DFT results

Compound & Space group & Case & Method & Remark & Result \\
\hline
HfTi4C2N3 & I4mm & - & DFT-PBEsol & - & E_f -1.52 eV atom⁻¹ \\
In5As4Sb & Imm2 & (100) face, 8.7 Å thick layer & r2SCAN+SOC & doubtful: it includes the strain energy of another functional's geometry & surface energy per unit area 0.52 J m-2 \\